DFT results

Compound, Symmetry, System, Functional, Remark, Result
"Al2O3(1-102) (α phase, clean surface)", -, "C atom (in C3H9Si; bonded to 3 H and Si; one of 3 alike) of reacted SiMe3Cl (split into C3H9Si (on O) and Cl (on Al)), coverage 0.82 per nm²", r2SCAN ΔSCF on r2SCAN+rVV10 geometries, not checked against measurements; other products may be lower, "C 1s core-level shift with respect to C bound to 3 H and Si in gaseous trimethylchlorosilane -0.60 eV; initial-state term of the C 1s BE shift, ref. C bonded to 3 H and Si in gaseous SiMe3Cl 0.41 eV; ΔBE_FS(C 1s) vs. C bonded to 3 H and Si in gas-phase (CH3)3SiCl -1.01 eV"
bare monoclinic ZrO2(-111), -, "C atom (in C2F3O2; bonded to 2 O and C) of reacted CF3COOH (split into C2F3O2 (on Zr) and H (on O)), coverage 0.75 per nm²", r2SCAN ΔSCF on r2SCAN+rVV10 geometries, "not checked against measurements; other products may be lower; less sure, as electrons probably drifted into a level that the hole pulls down", C 1s binding energy minus that of C bonded to 2 O and C in gaseous CF3COOH -2.34 eV; core-hole screening contribution to the C 1s binding energy shift with respect to C bound to 2 O and another C in gaseous CF3COOH -2.11 eV
pristine anatase TiO2(101), -, "C atom (bonded to 3 F and C; one of 2 alike) of intact adsorbed hexafluoroacetylacetone (enol), coverage 0.86 per nm²", HSE06 ΔSCF on r2SCAN+rVV10 geometries, "not checked against measurements; at best metastable, as a reacted form is lower", "C 1s chemical shift relative to C bonded to 3 F and C in gas-phase Hhfac, mean of 2 such atoms -1.32 eV"
monoclinic HfO2, P2_1/c, "C–Lu complex (C_O–Lu_Hf), charge +3, on the O site with 3 Hf at 2.04 to 2.14 Å, atom: C with 2 O at 1.32 to 1.33 Å and 2 Hf at 2.39 to 2.65 Å, part of the defect", PBEsol ΔSCF on r2SCAN geometries, "such values missed their lab check; less sure, as charge may have moved towards the hole", ΔE_B(C 1s) relative to C_i (q = +4) -3.26 eV
clean GaN(10-10), -, "C atom (in C6H16NSi; bonded to 3 H and C; C-C 1.54 Å; one of 3 alike) of reacted SiH3(NiPr2) (split into C6H16NSi (on Ga and N) and H (on Ga)), coverage 1.01 per nm²", PBEsol ΔSCF on r2SCAN+rVV10 geometries, not checked against measurements; other products may be lower, C 1s binding energy minus that of C bonded to 3 H and C in gaseous SiH3(NiPr2) 0.14 eV
pristine cobalt (0001) substrate, -, "C atom (bonded to H and 2 C, and to Co of the surface; one of 2 alike) of intact adsorbed RuCp2, coverage 1.19 per nm²", PBEsol ΔSCF on r2SCAN+rVV10 geometries, "not checked against measurements; partly dissociated, with a bond stretched by over 18%; at best metastable, as a reacted form is lower", "C 1s CLS (reference: C bonded to H, 2 C and Ru in RuCp2 gas, adsorbate-free surface WF added) -1.14 eV"
(101)-oriented α-cristobalite SiO2 with surface concentrations of 2.4 × 10¹⁴ OSi(CH3)3/cm² and 2.4 × 10¹⁴ OH/cm², -, "C atom (in a molecule with no bond to the surface; bonded to 3 H and N; one of 6 alike) of intact adsorbed SiH(NMe2)3, coverage 0.61 per nm²", r2SCAN ΔSCF on r2SCAN+rVV10 geometries, not checked against measurements; one of several forms of this termination, ΔE_B(C 1s) relative to gas-phase 3DMAS (C bound to 3 H and N) -0.80 eV; ΔBE_initial(C 1s) vs. C bonded to 3 H and N in SiH(NMe2)3(g) 0.21 eV; ΔE_FS(C 1s) relative to C bonded to 3 H and N in gaseous SiH(NMe2)3 -1.01 eV
h-BN, -, "C–Mg complex (C_B–Mg_B), at the measured lattice, charge 0, atom: C with 3 N at 1.30 to 1.41 Å, part of the defect", HSE06 ΔSCF on r2SCAN geometries, such values missed their lab check, ΔE_B(C 1s) relative to C_N (q = -1) 8.87 eV
O(2×2)/Ru(0001) surface with hcp-site O at 1/4 ML coverage, -, "C atom (bonded to 3 H and C; one of 8 alike) of intact adsorbed Hf(NEt2)4, coverage 0.57 per nm²", PBEsol ΔSCF on r2SCAN+rVV10 geometries, "not checked against measurements; the hole is probably overscreened in this small cell; a charge-transfer final state, so the main line may lie higher", "core-level C 1s binding-energy shift (relative to C bonded to 3 H and C in gaseous Hf(NEt2)4, after adding the adsorbate-free surface's work function) 0.36 eV"
hydroxylated wurtzite ZnO(0001) (5.6 bridging OH/nm²), -, "C atom (bonded to 3 H and C; C-C 1.50 Å) of intact adsorbed acetylacetone (enol), coverage 0.92 per nm²", PBEsol ΔSCF on r2SCAN+rVV10 geometries, "not checked against measurements; the slab has an unscreened polarization field; at best metastable, as a reacted form is lower; a bond of the surface opens", "C 1s CLS (zero at C attached to 3 H and C in gas-phase acacH, with a heavy-atom bond length of 1.50 Å) -2.48 eV"
partially F-terminated AlN(0001) (three F to every four top Al atoms), -, "C atom (bonded to 3 H and Al, and to Al of the surface; one of 2 alike) of intact adsorbed AlMe3, coverage 1.00 per nm²", PBEsol ΔSCF on r2SCAN+rVV10 geometries, not checked against measurements; the slab has an unscreened polarization field; a bond of the surface opens, C 1s core-electron binding energy shift (ΔCEBE) relative to C attached to 3 H and Al in an isolated Al(CH3)3 molecule 0.61 eV
"Si(100)-(2×1), with one F on each dimer atom", -, "C atom (in C4H10Al; bonded to 2 H, C and Al; one of 2 alike) of reacted AlEt3 (split into C4H10AlF (with F from the slab, on F) and C2H5 (on Si)), coverage 0.85 per nm²", HSE06 ΔSCF on r2SCAN+rVV10 geometries, not checked against measurements; other products may be lower, "C 1s CLS (ref. C bonded to 2 H, C and Al in AlEt3 gas) -0.39 eV"
bare Al(111), -, "C atom (in C2H6Ga; bonded to 3 H and Ga; one of 2 alike) of the adsorbed product of the step GaMe3 → GaMe2* + Me*, coverage 0.91 per nm²", PBEsol ΔSCF on r2SCAN+rVV10 geometries, not checked against measurements; the product may have lower forms, ΔBE(C 1s) vs. C bonded to 3 H and Ga in GaMe3(g) (adsorbate-free surface work function added) -2.02 eV
model 4 of the polar SiO2/4H-SiC interfaces, -, C atom (bonded to 1 H at 1.09 Å and 3 C at 1.63 to 1.65 Å; bonded to the added H; 0.9 Å into the 4H-SiC from the interface at the Si face (0001) of 4H-SiC) at a regular C-C bond with added 2 H (charge +2; 0.1 Å into the 4H-SiC from the interface at the Si face (0001) of 4H-SiC) in a stack, PBEsol ΔSCF on HSE06 geometries, "atoms' shifts narrowly missed their lab check; one small model of the interface; a bond of the stack has broken; the named bond stays whole, and another breaks", "C 1s binding energy shift with respect to the same atom without the defect 0.87 eV; ΔE_B^initial(C 1s) vs. the same atom without the defect 0.89 eV; C 1s ΔBE, final-state part (with defect minus without, same atom) -0.02 eV"
pristine β-Ga2O3(010), -, "C atom (in C4H12N2Si; bonded to 3 H and N; C-N 1.49 Å; one of 3 alike) of reacted SiH(NMe2)3 (split into C4H12N2Si (on Ga and O), H (on Ga) and C2H6N (on Ga)), coverage 0.73 per nm²", r2SCAN ΔSCF on r2SCAN+rVV10 geometries, "not checked against measurements; the surface is metastable, as it has a lower form; other products may be lower", ΔE_B(C 1s) relative to gas-phase 3DMAS (C bound to 3 H and N) 0.29 eV; ΔBE_initial(C 1s) vs. C bonded to 3 H and N in SiH(NMe2)3(g) 1.40 eV; ΔE_FS(C 1s) relative to C bonded to 3 H and N in gaseous SiH(NMe2)3 -1.11 eV
"clean NiSi(010) (Pnma setting, b the shortest axis)", -, "C atom (bonded to 3 H and Al, and to Ni of the surface) of intact adsorbed AlMe2(OiPr), coverage 0.44 per nm²", RPBE ΔSCF on r2SCAN+rVV10 geometries, "not checked against measurements; the thin slab distorts; the surface is metastable, as it has a lower form; at best metastable, as a reacted form is lower", "C 1s CLS (reference: C bonded to 3 H and Al in gas-phase Al(CH3)2(OiPr), work function φ of the adsorbate-free surface added) -1.31 eV"
pristine rhodium (111) substrate, -, "C atom (in C5H4; bonded to H and 2 C, and to Rh of the surface; one of 4 alike) of the adsorbed product of the step C5H5* → C5H4* + H* (earlier: Cp is adsorbed alone), coverage 1.01 per nm²", RPBE ΔSCF on r2SCAN+rVV10 geometries, not checked against measurements; the product may have lower forms, "core-level C 1s binding-energy shift (relative to C bonded to H and 2 C in gaseous CpH, C-C 1.35 to 1.46 Å, after adding the adsorbate-free surface's work function) -1.49 eV"
Mo(110) with one threefold-site O atom per two top-layer Mo atoms (2×1 periodicity), -, "C atom (in C3H3N2; bonded to H, C and N; one of 2 alike) of reacted imidazole (split into C3H3N2 (on Mo) and H (on Mo)), coverage 0.89 per nm²", PBEsol ΔSCF on r2SCAN+rVV10 geometries, not checked against measurements; other products may be lower, "core-level C 1s binding-energy shift (relative to C bonded to H, C and N in gaseous imidazole, a mean over 2 such atoms, after adding the adsorbate-free surface's work function) -0.80 eV"
pristine tungsten (110) substrate, -, "C atom (bonded to 3 H and C; 2.8 Å above the adsorbate-free surface's top heavy atom) of intact adsorbed ZnEt2, coverage 0.88 per nm²", r2SCAN ΔSCF on r2SCAN+rVV10 geometries, "not checked against measurements; at best metastable, as a reacted form is lower", "ΔBE (C 1s, adsorbate-free surface WF added) vs. C bonded to 3 H and C in DEZn gas -1.07 eV; initial-state part of the C 1s shift (relative to C bonded to 3 H and C in gaseous ZnEt2, after adding the adsorbate-free surface's work function) 1.68 eV; final-state (screening) part of the C 1s shift (relative to C bonded to 3 H and C in gaseous ZnEt2, after adding the adsorbate-free surface's work function) -2.75 eV"
4H-SiC, -, "Ni interstitial defect (Ni_i), 4H polytype, charge 0, atom: C with 4 Si at 1.82 to 1.97 Å and 1 Ni at 1.98 Å, 2.0 Å from the defect", r2SCAN ΔSCF, such values missed their lab check, "C 1s core-level shift relative to the same site in the perfect crystal 0.26 eV; C 1s core-level binding energy shift relative to the average over C sites in the perfect crystal 0.28 eV; C 1s BE shift due to initial-state effects, relative to the same lattice site in the pristine bulk 0.44 eV; final-state term of the C 1s CLS (referenced to the equivalent site in the defect-free bulk) -0.18 eV"
bare bixbyite In2O3(111), -, "C atom (bonded to 3 F and C; one of 2 alike) of intact adsorbed hexafluoroacetylacetone (enol), coverage 0.56 per nm²", r2SCAN ΔSCF on r2SCAN+rVV10 geometries, not checked against measurements, "C 1s chemical shift relative to C bonded to 3 F and C in gas-phase Hhfac, mean of 2 such atoms -1.96 eV; initial-state part of the C 1s shift (relative to C bonded to 3 F and C in gaseous Hhfac, a mean over 2 such atoms) -0.83 eV; final-state (screening) part of the C 1s shift (relative to C bonded to 3 F and C in gaseous Hhfac, a mean over 2 such atoms) -1.13 eV"
β-Si3N4 (0001) with surface densities of 6.0 nm⁻² for NH2 and 6.0 nm⁻² for NH, -, "C atom (in a molecule with no bond to the surface; bonded to 3 H and N; one of 10 alike) of intact adsorbed Ta(NMe2)5, coverage 0.67 per nm²", HSE06 ΔSCF on r2SCAN+rVV10 geometries, not checked against measurements, ΔBE(C 1s) referenced to C with 3 H neighbors and one N neighbor in gaseous Ta(NMe2)5 -0.72 eV
clean GaAs(110), -, "C atom (bonded to 3 H and C; 2.9 Å above the adsorbate-free surface's top heavy atom; one of 2 alike) of intact adsorbed AlEt3, coverage 0.74 per nm²", HSE06 ΔSCF on r2SCAN+rVV10 geometries, "not checked against measurements; partly dissociated, with a bond stretched by over 18%", C 1s CLS (zero at C attached to 3 H and C in gas-phase AlEt3) -0.79 eV
OH-terminated amorphous InGaZnO4 (6.9 OH nm⁻²), -, "C atom (bonded to 3 H and C; one of 4 alike) of intact adsorbed Hf(NEtMe)4, coverage 0.43 per nm²", HSE06 ΔSCF on r2SCAN+rVV10 geometries, "not checked against measurements; one small patch, and a learned potential made the glass; the surface is metastable, as it has a lower form; at best metastable, as a reacted form is lower", C 1s BE shift referenced to C attached to 3 H and one C in TEMAHf vapor -0.27 eV